First-principles data

## La3N2S [P-3m1, no. 164], (11-20) facet, d_slab = 9.5 Å
PBEsol results
DOS within ~0.2 eV of EF: 0.319 states/eV per atom

## Cd2GeAs4 [Pnma, no. 62], cadmium-site antimony (Sb(Cd)), site fraction 1/8
PET-OMat-S (machine-learned potential) results
energy of substitution: 1.09 eV